## cubic Co₂Nb (Fd-3m), ruthenium-on-niobium substitution (Ru_Nb), 1 of 8 replaced
HISS results
remark: doubtful: the cells may be in different spin or electronic states, so their differences needn't come from the stated change
density of states N(E) averaged over approximately E_F ± 0.4 eV: 0.361 states/eV per atom
total magnetization of the cell: 35.54 Bohr magnetons

## tetragonal MgSeO₄ (I-4)
MACE-MPA-0 (machine-learned potential) results
min. optical phonon freq. at Γ (imag. as negative): 84.91 1/cm

## monoclinic ordered Rb₀.₄Na₀.₆Br (C2/m), neutral rubidium vacancy (V_Rb), 30-atom simulation cell, with respect to the elemental phases
r2SCAN+rVV10 results
remark: doubtful: it includes the strain energy of another functional's geometry
energy of formation: 5.36 eV

## orthorhombic BiLaO₃ (Pnma)
GGA-PBEsol results
v_t (polycrystal): 2.133 km/s
elastic Debye temperature θ_D: 278.0 K